First-principles data

| Formula | Method | Remark | 0 K thermochemical threshold energy [eV] |
|---|---|---|---|
| ionizing collision of an electron with a free SnOF$_{2}$ molecule producing SnOF + F⁺ + 2e | r²SCAN-D4//ωB97X-D3(BJ) | not checked against measurements | 21.25 |